Calculated properties

HSE06 hybrid DFT gives a (001) film of SiO₂ (about 8 Å thick, with Hf for the outermost Si) an ionization energy of 3.6 eV. PET-OMAD-S+D3(BJ) (machine-learned potential) gives a sheet of ZrHfSe₄ (space group #12) (2 layers) a cleavage energy E_cl of 0.8 J/m². DFT (PBEsol) gives In substituting for Ge in SnGeSi2O8 (space group Cmmm) (1 in 4) a lattice constant a of 6.199 Å, a cell length b of 6.367 Å, a unit cell dimension c of 5.791 Å, a ⟨d_NN⟩ (dopant site, 6-fold coordination) of 2.083 Å and a ΔV_atom/V_atom of 2.603 %. PBEsol+D3 predicts that Si substituting for Al (site 1 of 5) in GaAl5Sb6 (space group P3m1) (1 in 15) (remark: doubtful: it includes the strain energy of another functional's geometry) has a substitutional energy of 1.3 eV.